DFT results

HSE06 predicts that AlNaTe2 (Pna2_1) has a calculated energy gap of 3.06 eV.
r2SCAN gives C6Mo2Ti5Zn2 (P-3m1) an energy relative to competing phases of 38 meV atom⁻¹ and a total DOS at the Fermi energy of 0.28 per eV per atom.
HSEsol gives GeMg11Se4Te8 (P1) a formation energy from the elements of -1.02 eV/atom.
HSE06 gives BeS2Zn (Cm) a HSE06 hole complexity factor of 1.9, a hole mass mh along the lowest-mass direction with the HSE06 hybrid functional of 0.28 m₀, a mh* in the heaviest direction (HSE06) of 4.38 m₀, a smallest HSE06-calculated vertical energy distance from the hole band to the next band near the VB edge of 0.09 eV, an assured HSE06 complexity factor for holes of 1.9 and an assured valence-band density of states effective mass at the HSE06 level of 0.91 m₀.
r2SCAN predicts that C9Ce8Th (I4/mmm) has a calculated density of 7.61 g/cm^3, an energy relative to competing phases of 113 meV atom⁻¹, a cohesive energy (E_coh) of 6.12 eV/atom and a total DOS at the Fermi energy of 0.56 per eV per atom.
r2SCAN gives a neutral O vacancy in SrAcMgAsO6 (P42/mmc) (O-rich) a formation enthalpy of 4.65 eV.
r²SCAN+D4 gives As2S11 (P1) a formation energy from the elements of -0.05 eV/atom.
r2SCAN predicts that BiSrTc3Zr4 (P4/nmm) has a bulk modulus B of 86 GPa.
r2SCAN predicts that Hf10La6S20Se6Sn (C2/m) has a mean atomic volume of 23.7 A^3/atom.
r²SCAN for the defects, against the other code's G0W0 band edges gives ordered Cd0.5Zn0.5SiAs2 (I-4) a Fermi-level limit for hole doping measured upward from the one-shot GW valence band top of 0.32 eV and an E_CBM(G0W0) − EF at the n-type doping limit of 0.10 eV.
r²SCAN+rVV10 gives α-NiMoO4 (C2/m) a modulus of rigidity of 55 GPa and a Young's modulus (Y) of 147 GPa.
HSE06 gives AsGa3Ge2Mo3 (C2) a calculated energy gap of 0.00 eV.